{"compound": "Hf2PbBaO6", "space_group": "Imm2", "method": "SevenNet-0+D3(BJ) (machine-learned potential)", "wavenumber of the lowest-lying optical phonon at the Brillouin zone centre (negative if imaginary) [cm-1]": -36.53}
{"compound": "Sc2CuLiSe4", "space_group": "I-42m", "method": "PET-OMat-S (machine-learned potential)", "wavenumber of the lowest-lying optical phonon at the Brillouin zone centre (negative if imaginary) [cm-1]": 58.31}
{"compound": "GaPtCoTi", "space_group": "I-4m2", "system": "at 4 GPa", "method": "HSE06", "wavenumber of the lowest-lying optical phonon at the Brillouin zone centre (negative if imaginary) [cm-1]": 148.7}
{"compound": "Rb3La3S3Te2Se", "space_group": "Cm", "method": "HISS", "wavenumber of the lowest-lying optical phonon at the Brillouin zone centre (negative if imaginary) [cm-1]": 54.00}
{"compound": "tungstenite (tungsten disulfide)", "space_group": "P6_3/mmc", "method": "MACE-MPA-0+D3(BJ) (machine-learned potential)", "wavenumber of the lowest-lying optical phonon at the Brillouin zone centre (negative if imaginary) [cm-1]": 21.86}
{"compound": "Fe2RuOsP8", "space_group": "C2/m", "system": "uniaxial ε_[001] = +2%, ε⊥ = 0", "method": "PBEsol", "wavenumber of the lowest-lying optical phonon at the Brillouin zone centre (negative if imaginary) [cm-1]": 119.6}
{"compound": "bromine monochloride (BrCl)", "space_group": "Cmcm", "system": "biaxially strained by -0.5% in the (100) plane", "method": "rVV10", "remark": "doubtful: it relaxed to a cell whose proportions differ from the given one's by over 8%", "wavenumber of the lowest-lying optical phonon at the Brillouin zone centre (negative if imaginary) [cm-1]": 46.74}
{"compound": "TaVGe4", "space_group": "C2/m", "method": "PET-OMAD-S (machine-learned potential)", "wavenumber of the lowest-lying optical phonon at the Brillouin zone centre (negative if imaginary) [cm-1]": 123.9}
{"compound": "ZnAgAsO4", "space_group": "I-4", "system": "biaxially strained by -0.75% in the (001) plane", "method": "r2SCAN", "wavenumber of the lowest-lying optical phonon at the Brillouin zone centre (negative if imaginary) [cm-1]": 53.01, "average high-frequency dielectric constant": 3.439, "orientationally averaged refractive index in the long-wavelength limit": 1.854}
{"compound": "GaB3N3As", "space_group": "P3m1", "method": "HSE12s", "wavenumber of the lowest-lying optical phonon at the Brillouin zone centre (negative if imaginary) [cm-1]": 117.7}
{"compound": "Hg3BeTe4", "space_group": "P-4m2", "method": "N12", "wavenumber of the lowest-lying optical phonon at the Brillouin zone centre (negative if imaginary) [cm-1]": 18.91}
{"compound": "AgSrAs", "space_group": "P6_3/mmc", "method": "LDA", "wavenumber of the lowest-lying optical phonon at the Brillouin zone centre (negative if imaginary) [cm-1]": 48.60}
{"compound": "GaIn2NAs2", "space_group": "Imm2", "method": "PBEsol", "wavenumber of the lowest-lying optical phonon at the Brillouin zone centre (negative if imaginary) [cm-1]": 45.01}
{"compound": "YRu2P2", "space_group": "I4/mmm", "method": "PET-OMat-S (machine-learned potential)", "wavenumber of the lowest-lying optical phonon at the Brillouin zone centre (negative if imaginary) [cm-1]": 113.7}
{"compound": "Zr2BTe", "space_group": "P6_3/mmc", "method": "HSE06", "wavenumber of the lowest-lying optical phonon at the Brillouin zone centre (negative if imaginary) [cm-1]": 93.23}
{"compound": "Hg3Mg4S6Se", "space_group": "R3m", "system": "at 1 GPa", "method": "PET-OMat-S (machine-learned potential)", "wavenumber of the lowest-lying optical phonon at the Brillouin zone centre (negative if imaginary) [cm-1]": 16.93}